Crystal  System  Functional  Remark  Initial-state contribution to the O 1s binding energy shift from the average over O atoms in the defect-free film [eV]  O 1s binding energy shift without final-state effects, relative to the same atom in the absence of the defect [eV]
amorphous InGaZnO4 (cooled at 3 K/ps)  O atom (bonded to 1 Ga and 2 Zn; 3.01 Å from the defect) at interstitial H (charge +1; as a hydroxyl; nearest metals Zn at 2.3 Å, Ga at 2.4 Å, In at 2.5 Å, In at 2.8 Å and Zn at 3.0 Å)  r2SCAN  not checked against measurements; a learned potential made the glass; includes a lasting rearrangement of the glass; without the cell's charged background, about 0.2 eV higher per unit of positive charge; with the core hole its sign may differ  -0.06  0.11